First-principles data

crystal & case & method & remark & result \\
\hline
borosilicate glass with an atomic ratio B:Si = 4:15 (modeled as Si$_{30}$B$_8$O$_{72}$) & reaction B-O + H2O → B-OH + H-O of one molecule with one B-O bond, at a representative 1.36 Å B–O bond, attacked B coordinated by 3 O, leaving O by 1 B and 1 Si, B–O–Si angle 125° & PBE0-D3(BJ) on r2SCAN+rVV10 geometries & the glass is a bond-switching model & computed HOMO–LUMO gap at Γ of the initial molecule-free cell 8.24 eV; computed zone-center band gap of the supercell with the intact molecule next to the reaction site 7.96 eV; computed Γ-point band gap of the cell at the transition state 8.15 eV; computed product-state energy gap of the cell at the Gamma point 8.20 eV \\
Ga3≡N• dangling bond near the Al$_2$O$_3$/GaN(0001) interface & 1.1 Å into the GaN from interface 2, the N face, (000-1), of GaN against Al2O3, total charge +1, reaction: among the atoms of N-H + H on an anion, a step that breaks N-H, Al-O, Al-O, Al-O and O-H and forms N-H, Al-O, O-Al, Al-O and O-H & DFT-r2SCAN & one path at one site in one model; a more direct path may be much lower; not checked against measurements & transition-state energy relative to an isolated neutral dangling bond, gas-phase H$_2$ and a hole at the valence-band maximum of GaN -1.84 eV \\